DFT results

We ran r2SCAN meta-GGA on Co3Ni4ZnGa4 [P-3m1, no. 164] and found that its volume is 11.8 Å³ per atom.